First-principles data

Cs2Rb3Br3F2 in I4/mmm, no. 139 / r²SCAN+rVV10 / cesium electric field gradient (V_zz) 8.51 ×10²¹ V/m² / η_Q(Cs) 0.00 / magnitude of C_Q(Cs) 0.706 MHz / max. NQR freq. (Cs) 0.151 MHz / fluorine electric field gradient (V_zz) 0.029 ×10²¹ V/m² / η_Q(F) 0.00
CuAuNb2S4 in P-3m1 / r2SCAN / copper electric field gradient (V_zz) -9.23 ×10²¹ V/m² / η_Q(Cu) 0.00 / magnitude of C_Q(Cu) 49.1 MHz / max. NQR freq. (Cu) 24.6 MHz / niobium electric field gradient (V_zz) -5.47 ×10²¹ V/m² / η_Q(Nb) 0.00
YNb3S6 in P63/mcm, no. 193 / r2SCAN / yttrium electric field gradient (V_zz) -9.12 ×10²¹ V/m² / η_Q(Y) 0.00 / sulfur electric field gradient (V_zz) -1.73 ×10²¹ V/m² / η_Q(S) 0.91 / magnitude of C_Q(S) 2.90 MHz / max. NQR freq. (S) 1.64 MHz
Ti12NiZn3 in P4/mmm, no. 123 / r2SCAN / nickel electric field gradient (V_zz) 0.35 ×10²¹ V/m² / η_Q(Ni) 0.00 / magnitude of C_Q(Ni) 1.38 MHz / max. NQR freq. (Ni) 0.692 MHz
Rb2Ac2ZrS6 in C2/m, no. 12 / r²SCAN+rVV10 / rubidium electric field gradient (V_zz) -4.33 ×10²¹ V/m² / η_Q(Rb) 0.19 / magnitude of C_Q(Rb) 14.0 MHz / max. NQR freq. (Rb) 7.03 MHz / actinium electric field gradient (V_zz) 18.7 ×10²¹ V/m² / η_Q(Ac) 0.18
Tl4CeY3S8 in R-3m, no. 166 / r²SCAN+rVV10 / yttrium electric field gradient (V_zz) 1.96 ×10²¹ V/m² / η_Q(Y) 0.34
VMoIr2 in P4/mmm / r2SCAN / vanadium electric field gradient (V_zz) 1.71 ×10²¹ V/m² / η_Q(V) 0.00 / magnitude of C_Q(V) 2.15 MHz / max. NQR freq. (V) 0.460 MHz
BaAu2Zn in R-3m, no. 166 / r2SCAN / barium electric field gradient (V_zz) -9.80 ×10²¹ V/m² / η_Q(Ba) 0.00 / magnitude of C_Q(Ba) 55.9 MHz / max. NQR freq. (Ba) 28.0 MHz / zinc electric field gradient (V_zz) 7.04 ×10²¹ V/m² / η_Q(Zn) 0.00